Calculated properties

orthorhombic CN4Ti5 [#71], (0 0 1) face, terminated by half a layer of TiN, with TiN and TiC beneath by DFT-r2SCAN => work function 2.8 eV
monoclinic MgTi5O10 (magnesium titanium oxide) [#11], (0 0 1) face, terminated by 2 O, with O beneath by DFT-r2SCAN => work function 3.5 eV